Simulation summary

CdAs2O6 in P-31m, #162, neutral missing arsenic atom (VAs), calculated in a cell of 27 atoms by PBE → net spin magnetization integrated over the cell 5 μB, largest local spin magnetic moment μ_spin 0.695 μB
Cd2HgS2Se in P3m1, #156, manganese on the cadmium site (MnCd) (next to 4 S), site fraction 1/8 by PBE (remark: doubtful) → net spin magnetization integrated over the cell 4.991 μB
MoWTe4 in Cm, #8, chromium on the tungsten site (CrW), site fraction 1/6 by rVV10 → net spin magnetization integrated over the cell 0.000 μB, largest local spin magnetic moment μ_spin 1.044 μB
Mo3WTe8 in Imm2, #44, neutral molybdenum self-interstitial (Mo_i), calculated in a cell of 24 atoms by RPBE (remark: doubtful) → net spin magnetization integrated over the cell 0.148 μB, largest local spin magnetic moment μ_spin 0.026 μB
ilmenite-type MnGeO3 in R-3, neutral O interstitial, 40-atom cell by PBEsol → net spin magnetization integrated over the cell 0.000 μB, largest local spin magnetic moment μ_spin 4.390 μB
Sn4S7Se in Pm, Sb substituting for Sn (site 4 of 4), 1 in 8 by revPBE+D3(BJ) (remark: doubtful: the moment doesn't fit the electron count, so bands are partly filled on this k-mesh) → net spin magnetization integrated over the cell 0.550 μB, largest local spin magnetic moment μ_spin 0.089 μB
Zn3Hg2S2Se3 in Cm, #8, gallium on the mercury site (GaHg) (next to 3 S and 1 Se), site fraction 1/6 by SCAN (remark: doubtful: the moment doesn't fit the electron count, so bands are partly filled on this k-mesh) → net spin magnetization integrated over the cell 0.645 μB, largest local spin magnetic moment μ_spin 0.053 μB
Ag2NaLiO2 in C2/c, #15, cobalt on the lithium site (CoLi), site fraction 1/4 by PBE+rVV10L (remark: doubtful: the moment doesn't fit the electron count, so bands are partly filled on this k-mesh) → net spin magnetization integrated over the cell 2.963 μB, largest local spin magnetic moment μ_spin 2.355 μB
MoWS3Te in P3m1, #156, niobium on the tungsten site (NbW), (0001) biaxial strain ε∥ = -1.5% (ordered-cell indexing), 1 of 4 sublattice sites by PBE (remark: doubtful) → net spin magnetization integrated over the cell 0.000 μB, largest local spin magnetic moment μ_spin 0.000 μB
β-CrPO4, tin on the phosphorus site (SnP), 25% Sn substitution by PBEsol+U (remark: not the ground state) → net spin magnetization integrated over the cell 11 μB, largest local spin magnetic moment μ_spin 2.883 μB
h-WO3 in P6/mmm, #191, neutral missing tungsten atom (VW), calculated in a cell of 24 atoms by SCAN (remark: doubtful: the moment doesn't fit the electron count, so bands are partly filled on this k-mesh) → net spin magnetization integrated over the cell 2.728 μB, largest local spin magnetic moment μ_spin 0.415 μB
wurtzite ZnSe in P63mc, #186, antimony on the selenium site (SbSe), 1-in-18 doping, with +2% equibiaxial strain parallel to (0001) by PBEsol (remark: doubtful) → net spin magnetization integrated over the cell 0.245 μB, largest local spin magnetic moment μ_spin 0.049 μB
Al2InP3 in P3m1, #156, germanium on the aluminum site (GeAl) (site 2 of 2), site fraction 1/8 by LDA (remark: doubtful: the moment doesn't fit the electron count, so bands are partly filled on this k-mesh) → net spin magnetization integrated over the cell 0.761 μB, largest local spin magnetic moment μ_spin 0.157 μB
β-Si3N4, carbon on the nitrogen site (CN) (site 1 of 2), site fraction 1/24 by PBE → net spin magnetization integrated over the cell 1 μB, largest local spin magnetic moment μ_spin 0.228 μB
GeSiO4 in P21/c, neutral Si vacancy, 36-atom cell by PBEsol (remark: doubtful: the moment doesn't fit the electron count, so bands are partly filled on this k-mesh) → net spin magnetization integrated over the cell 3.401 μB, largest local spin magnetic moment μ_spin 0.375 μB
chalcopyrite InAgSe2, neutral selenium-on-silver antisite (SeAg), calculated in a cell of 32 atoms by PBEsol → net spin magnetization integrated over the cell 1 μB, largest local spin magnetic moment μ_spin 0.337 μB
WSnO5 in Pm, #6, tantalum on the tungsten site (TaW) (site 1 of 2), site fraction 1/4 by r2SCAN → net spin magnetization integrated over the cell 1 μB, largest local spin magnetic moment μ_spin 0.170 μB
GaIn3Se2S2 in P3m1, #156, iodine on the sulfur site (IS) (site 1 of 2), 12.5% I substitution by PBE+D3(BJ) (remark: doubtful: the moment doesn't fit the electron count, so bands are partly filled on this k-mesh) → net spin magnetization integrated over the cell 0.676 μB, largest local spin magnetic moment μ_spin 0.054 μB
2H-WTe2 in P63/mmc, P substituting for Te, 1 in 16 by rev-vdW-DF2 (remark: doubtful: the moment doesn't fit the electron count, so bands are partly filled on this k-mesh) → net spin magnetization integrated over the cell 0.560 μB, largest local spin magnetic moment μ_spin 0.072 μB
matlockite-type BaFCl, oxygen on the fluorine site (OF), 25% O substitution by mBJ → net spin magnetization integrated over the cell 1 μB, largest local spin magnetic moment μ_spin 0.748 μB
ZrHfS4 in P-3m1, #164, neutral missing sulfur atom (VS) (next to 3 Hf), +1.5% biaxial strain in the (0001) plane, 24-atom supercell by PBE+D3(BJ) (remark: doubtful: the moment doesn't fit the electron count, so bands are partly filled on this k-mesh) → net spin magnetization integrated over the cell 1.091 μB, largest local spin magnetic moment μ_spin 0.152 μB
MgFe2SnO6 in R3, Au substituting for Mg, 1 in 4 by PBEsol → net spin magnetization integrated over the cell 1 μB, largest local spin magnetic moment μ_spin 3.682 μB
HgCdPI in Pmm2, #25, neutral missing mercury atom (VHg), calculated in a cell of 32 atoms by LDA → net spin magnetization integrated over the cell 2 μB, largest local spin magnetic moment μ_spin 0.769 μB
PtCdF6 in R-3, #148, neutral cadmium-on-platinum antisite (CdPt), calculated in a cell of 32 atoms by r2SCAN (remark: doubtful) → net spin magnetization integrated over the cell 1.998 μB, largest local spin magnetic moment μ_spin 0.148 μB
β-Ge3N4, neutral missing nitrogen atom (VN) (site 2 of 2), calculated in a cell of 28 atoms by PBE (remark: doubtful) → net spin magnetization integrated over the cell 0.391 μB, largest local spin magnetic moment μ_spin 0.139 μB
Al2GaInN4 in P-42m, #111, tin on the indium site (SnIn), site fraction 1/4 by PBEsol (remark: doubtful) → net spin magnetization integrated over the cell 0.312 μB, largest local spin magnetic moment μ_spin 0.017 μB
Pd2Pt in P-3m1, #164, cobalt on the platinum site (CoPt), site fraction 1/9 by PBEsol → net spin magnetization integrated over the cell 5.054 μB, largest local spin magnetic moment μ_spin 2.126 μB
HfSSe in P2/m, #10, neutral missing hafnium atom (VHf) (next to 2 S and 4 Se), calculated in a cell of 24 atoms by PBE+D3(BJ) (remark: doubtful: the moment doesn't fit the electron count, so bands are partly filled on this k-mesh) → net spin magnetization integrated over the cell 1.182 μB, largest local spin magnetic moment μ_spin 0.119 μB
ScSbSeTe2, neutral tellurium-on-antimony antisite (TeSb) in a sheet, calculated in a cell of 35 atoms by r²SCAN+rVV10 → net spin magnetization integrated over the cell 1 μB, largest local spin magnetic moment μ_spin 0.201 μB
BaSrRu2O6 in Imm2, neutral O vacancy (site 1 of 3), 30-atom cell by HSE06 → net spin magnetization integrated over the cell 12 μB, largest local spin magnetic moment μ_spin 1.784 μB
LiOH in P4/nmm, #129, neutral missing lithium atom (VLi), calculated in a cell of 48 atoms by PBE+D3(BJ) → net spin magnetization integrated over the cell 0.999 μB, largest local spin magnetic moment μ_spin 0.056 μB
AuKS in Cmcm, #63, bismuth on the sulfur site (BiS), site fraction 1/8 by optB86b-vdW → net spin magnetization integrated over the cell 0.999 μB, largest local spin magnetic moment μ_spin 0.413 μB